[r2SCAN+D4] Ga3AsO6 (P-3, trigonal): net magnetization = 0.00 μB/atom
[r2SCAN+rVV10] cubic antiperovskite Sr3BiN: compression modulus = 49 GPa
[r2SCAN] PbBiO2Br (lead bismuth oxybromide) (P4/mmm, tetragonal): formation energy from the elements = -1.32 eV per atom
[r2SCAN] TcIr2 (I4/mmm, tetragonal): formation energy from the elements = -0.18 eV per atom
[r2SCAN, from the elastic constants] LaIrS3 (Cmcm, orthorhombic): v_L (polycrystal) = 5.13 km/s, shear-wave speed in the polycrystal = 2.78 km/s, Debye temperature (T_D) derived from the elastic tensor = 340 K
[PBEsol] Na3Ir4As4 (I-43m, cubic): intrinsic resistivity at 300 K = 50.0 micro-ohm cm
[r2SCAN] beta-TeO2 (Pbca): electron effective mass for density of states calculations = 0.59 m0, electron effective mass in the lightest direction = 0.32 m0, m*_e along the heaviest axis = 0.97 m0, interband spacing to the next-higher band at the electron band edge = 0.54 eV, hole density-of-states effective mass = 1.29 m0, m_h* along the lightest direction = 0.88 m0
[r2SCAN+rVV10] Li2CuSb (F-43m, cubic): mean atomic volume = 15.4 Å^3/atom